Simulation summary

1. Ge3C2 (I-4m2), In substituting for Ge (site 1 of 4), 3.33% In: DFT-HSE06 density of states N(E) averaged over approximately EF ± 0.4 eV 0.073 states/eV per atom
2. Pt7Ag (Fm-3m), V_Pt⁰ center (next to 2 Ag and 10 Pt), 32-atom supercell: WC density of states N(E) averaged over approximately EF ± 0.4 eV 1.225 states/eV per atom
3. Hf3SSeTe4 (P3m1), neutral Te vacancy (site 3 of 4), 36-atom cell: HSE06+D3(BJ) density of states N(E) averaged over approximately EF ± 0.4 eV 0.183 states/eV per atom
4. TaNb14Sn (P4/mmm), neutral Nb vacancy (site 1 of 5), 32-atom cell: r²SCAN+SOC density of states N(E) averaged over approximately EF ± 0.4 eV 1.097 states/eV per atom